Computed values

Within r2SCAN+rVV10, InAsSe [P-1] is found to have a K0 of 31 GPa.
The (20-1) surface plane of NbSe3 (niobium triselenide) [P21/m] was studied in r2SCAN+rVV10, where its surface energy per unit area equals 0.30 J/m^2.
Within AMSET without the carriers' screening of phonons (r2SCAN's bands fitted to HSE06's, with spin-orbit coupling), GaCuSeS [Cc] (temperature: 300, bands: hse06, carriers: electrons, doping: 19) is found to have an electron mobility at 300 K (AMSET) of 708 cm²/(V s), an electron drift mobility along the second-best axis at T = 300 K from AMSET of 697 cm²/(V s), a relative contribution of polar optical phonons to electron scattering in the pure crystal at 300 K of 94 %, a polar optical phonon scattering rate of electrons in the pure crystal at 300 K of 14.1 per ps, a μn from AMSET at 300 K and 10¹⁹ electrons/cm³ of 268 cm²/(V s) and an electron conductivity σn at 300 K (10¹⁹ electrons/cm³, AMSET) of 430 S/cm.
Within DFT-r2SCAN, Ba2P2Se6 (barium hexaselenohypodiphosphate) [P21/c] is found to have a K0 of 25 GPa.
CuPdSr [Pnma] was studied in DFT-r2SCAN, where its K0 equals 61 GPa.
Within r2SCANh, of the electrons alone, at long wavelengths, GaZn2O2N [Cmc21] is found to have a refractive index anisotropy (Δn) of 0.042 and a n of 2.081.
MoFeBa3O7 [I4mm] (gap: HSE06, wavelength: 288, period: 100, width: 30, height: 150) was studied in Meep, on r2SCAN+U with the gap of HSE06, where its wire-grid polarizer extinction ratio at 288 nm equals 17.7 dB and its TM transmittance of the wire-grid polarizer at 288 nm equals 63 %.
The (331) surface of half-Heusler MnPtSn [F-43m] was studied in DFT-r2SCAN, where its surface energy per unit area equals 1.18 J/m^2.